Simulation summary

compound & symmetry & method & density ρ [g/cc] & average nearest-neighbour interatomic distance [angstrom] & average distance between Hg and its 12 nearest neighbours [angstrom] & average distance between Cd and its 12 nearest neighbours [angstrom] \\
\hline
Sn2CdHgS4 & P2/m & DFT (r2SCAN) & 5.405 & 2.842 & 3.672 & 3.672 \\